r²SCAN run on elemental ruthenium (Ru) (space group #194), cleavage along a (0001) plane decorated with H interstitials, 5.26 H per nm² or 1 per 3 primitive cells of the plane, neutral cell, cut between atomic planes 2.13 Å apart (remark: not checked against measurements) finished: relaxed cleavage energy (sum over both faces) = 4.85 J/m2
PBEsol on rescaled r2SCAN geometries run on RuTi (space group #221), decohesion between adjacent (100) planes, with a stepped cut in a cell of 3.07 × 6.13 Å (remark: not checked against measurements; may be of another magnetic state) finished: relaxed cleavage energy (sum over both faces, most stable structure found in r2SCAN) = 6.31 J/m2
PBEsol on rescaled r2SCAN geometries run on zirconium (Zr) (space group #194), decohesion between adjacent (10-10) planes, cut between atomic planes 1.87 Å apart (remark: not checked against measurements; may be of another magnetic state) finished: relaxed work of separation W_sep in the 1×1 surface cell (both surfaces combined) = 3.66 J/m2, rigid W_sep (both faces together, unrelaxed) = 3.71 J/m2, peak cohesive stress in unrelaxed cleavage, approximated by the stress at r2SCAN's peak-stress opening = 17.7 GPa
PBEsol on rescaled r2SCAN geometries run on molybdenum hemicarbide (Mo₂C) (space group #60), decohesion between adjacent (100) planes, ζ-Fe2N-type structure, axes a < c < b, a cut that shares one atomic plane's atoms between the two sides, with C outermost on both sides (remark: not checked against measurements) finished: relaxed work of separation W_sep in the 1×1 surface cell (both surfaces combined) = 6.76 J/m2
RPBE on rescaled r2SCAN geometries run on Ti2AlN (space group P63/mmc), cleavage on the (10-10) plane, MAX-phase structure, a corrugated cut whose sides interlock by 0.86 Å, with Al outermost on both sides (remark: not checked against measurements) finished: relaxed work of separation W_sep in the 1×1 surface cell (both surfaces combined) = 3.08 J/m2
r²SCAN run on elemental cadmium (Cd) (space group #194), decohesion between adjacent (10-10) planes, cut between atomic planes 1.71 Å apart, reconstructed in a cell of 2.96 × 11.61 Å (remark: not checked against measurements; may depend on the slab's thickness) finished: relaxed cleavage energy (sum over both faces, most stable structure found in r2SCAN) = 1.147 J/m2
RPBE on rescaled r2SCAN geometries run on metallic rhodium (Rh) (space group #225), brittle cleavage along a (111) sheet of Hf solutes occupying Rh lattice sites, 4.0 Hf per nm² or 1 per 4 primitive cells of the plane, neutral cell, cut between atomic planes 2.19 Å apart (remark: not checked against measurements; may be of another magnetic state) finished: relaxed cleavage energy (sum over both faces) = 3.74 J/m2
r2SCAN on rescaled PBEsol geometries run on cobalt metal (Co) (space group #194), decohesion between adjacent (11-20) planes, cut between atomic planes 1.23 Å apart (remark: not checked against measurements) finished: relaxed work of separation W_sep in the 1×1 surface cell (both surfaces combined) = 4.92 J/m2, rigid W_sep (both faces together, unrelaxed) = 5.12 J/m2, maximum traction under rigid separation (estimated at the PBEsol peak-traction opening) = 29.6 GPa
PBEsol on rescaled r2SCAN geometries run on lithium fluoride (LiF) (space group #225), decohesion between adjacent (210) planes, cut between atomic planes 0.89 Å apart, with Li and F outermost on both sides (remark: not checked against measurements) finished: relaxed work of separation W_sep in the 1×1 surface cell (both surfaces combined) = 1.215 J/m2, rigid W_sep (both faces together, unrelaxed) = 1.487 J/m2, peak cohesive stress in unrelaxed cleavage, approximated by the stress at r2SCAN's peak-stress opening = 11.2 GPa
r²SCAN run on titanium disilicide (TiSi₂) (space group #180), decohesion between adjacent (0001) planes, C40 structure, cut between atomic planes 2.19 Å apart, with Ti and Si outermost on both sides (remark: not checked against measurements) finished: relaxed work of separation W_sep in the 1×1 surface cell (both surfaces combined) = 3.74 J/m2, rigid W_sep (both faces together, unrelaxed) = 3.81 J/m2, σ_max of the rigid traction–separation curve = 31.9 GPa, opening displacement at peak traction = 0.49 Å, unrelaxed work of separation per bond broken = 0.76 eV
PBEsol on rescaled r2SCAN geometries run on RhSi (space group P213), cleavage on the (110) plane, B20 structure, cut between atomic planes 0.44 Å apart, with Si outermost on both sides (remark: not checked against measurements) finished: relaxed work of separation W_sep in the 1×1 surface cell (both surfaces combined) = 3.69 J/m2, rigid W_sep (both faces together, unrelaxed) = 4.05 J/m2, peak cohesive stress in unrelaxed cleavage, approximated by the stress at r2SCAN's peak-stress opening = 31.3 GPa
r2SCAN+rVV10 on r2SCAN geometries run on Cu₃Sn (space group #59), decohesion between adjacent (010) planes, D0a structure, axes b < c < a, cut between atomic planes 2.14 Å apart, with Cu and Sn outermost on both sides (remark: not checked against measurements) finished: relaxed work of separation W_sep in the 1×1 surface cell (both surfaces combined) = 2.63 J/m2, rigid W_sep (both faces together, unrelaxed) = 2.79 J/m2, peak cohesive stress in unrelaxed cleavage, approximated by the stress at r2SCAN's peak-stress opening = 18.5 GPa